Calculations on Sn2TeSe (space group Pmc21) with r2SCAN+rVV10 yield a crystal density of 6.14 g/cc, a formation energy ΔE_cp relative to the most competing phases of 22 meV per atom and a crystal binding energy relative to isolated atoms of 3.36 eV atom⁻¹.

Calculations on LiCu4Mg9BeGa5Te20 (space group I-4) with r2SCAN+rVV10 yield a crystal density of 4.74 g/cc, a formation energy ΔE_cp relative to the most competing phases of 33 meV per atom and a crystal binding energy relative to isolated atoms of 3.24 eV atom⁻¹.

With r²SCAN, we obtain for Ni9Ir2Zn (space group P-3m1) a crystal density of 11.81 g/cc, a formation energy ΔE_cp relative to the most competing phases of 15 meV per atom, a crystal binding energy relative to isolated atoms of 4.83 eV atom⁻¹ and a total density of states (TDOS) at E_F of 1.06 per eV per atom.

Calculations on β-arsenic(III) telluride with r2SCAN+D4 yield a crystal density of 6.20 g/cc and a formation energy ΔE_cp relative to the most competing phases of 19 meV per atom. Experiment gives As2Te3 (monoclinic, C2/m) a density of 6.25 g/cm³.

With r²SCAN, we obtain for Sc2RuGe2 (space group C2/m) a crystal density of 6.19 g/cc, a formation energy ΔE_cp relative to the most competing phases of 40 meV per atom, a crystal binding energy relative to isolated atoms of 5.25 eV atom⁻¹ and a total density of states (TDOS) at E_F of 0.56 per eV per atom.

Calculations on SnF3 (space group R-3) with r²SCAN yield a crystal density of 4.29 g/cc, a formation energy ΔE_cp relative to the most competing phases of 29 meV per atom and a crystal binding energy relative to isolated atoms of 4.05 eV atom⁻¹.

Calculations on BaTi30Mo6N39 (space group P-31m) with r²SCAN yield a crystal density of 5.76 g/cc, a formation energy ΔE_cp relative to the most competing phases of 34 meV per atom, a crystal binding energy relative to isolated atoms of 6.42 eV atom⁻¹ and a total density of states (TDOS) at E_F of 0.36 per eV per atom.

Calculations on RbBaTaNb4O9 (space group P4mm) with r²SCAN yield a crystal density of 7.22 g/cc, a formation energy ΔE_cp relative to the most competing phases of 29 meV per atom, a crystal binding energy relative to isolated atoms of 6.58 eV atom⁻¹ and a total density of states (TDOS) at E_F of 0.21 per eV per atom.

With r²SCAN, we obtain for Al4CO4 (aluminium tetraoxycarbide) (space group P21) a crystal density of 2.86 g/cc, a formation energy ΔE_cp relative to the most competing phases of 58 meV per atom and a crystal binding energy relative to isolated atoms of 6.16 eV atom⁻¹.

Calculations on Mg4ZnO5 (space group I4/m) with r²SCAN yield a crystal density of 4.31 g/cc, a formation energy ΔE_cp relative to the most competing phases of 17 meV per atom and a crystal binding energy relative to isolated atoms of 4.94 eV atom⁻¹.

With r²SCAN, we obtain for ScMg2Ni (space group Pmmm) a crystal density of 3.24 g/cc, a formation energy ΔE_cp relative to the most competing phases of 1 meV per atom, a crystal binding energy relative to isolated atoms of 3.26 eV atom⁻¹ and a total density of states (TDOS) at E_F of 0.47 per eV per atom.

Calculations on LuTiO3 (space group Cc) with r²SCAN yield a crystal density of 7.42 g/cc, a formation energy ΔE_cp relative to the most competing phases of 3 meV per atom and a crystal binding energy relative to isolated atoms of 7.02 eV atom⁻¹.